| Compound | Space group | System | Theory | Remark | Result | lab value |
|---|---|---|---|---|---|---|
| ilmenite-type LiNbO3 | R-3 | Pb substituting for Nb, 1 in 8 | HSE06 | - | calculated widest gap near the Fermi level 3.394 eV; calculated gap between filled and empty levels 0.342 eV; net spin moment of the cell 1 μB; largest spin moment on one atom 0.191 μB | undoped LiNbO3 (R3c): band gap = 4.0 eV (approximate value) |
| trirutile Ta2VO6 | - | - | PBEsol | not the ground state; doubtful: the moment doesn't fit the electron count, so bands are partly filled on this k-mesh | calculated gap between filled and empty levels 0.000 eV | - |
| Ir2O2F3 | No. 15 | - | r2SCAN+D3(BJ) | - | formation energy -1.28 eV/atom | - |
| Ca2Ir3Si | No. 166 | neutral Ir vacancy, calculated in a cell of 24 atoms | r2SCAN+rVV10 | - | density of states within about 0.4 eV of the Fermi level 0.504 states/eV per atom | - |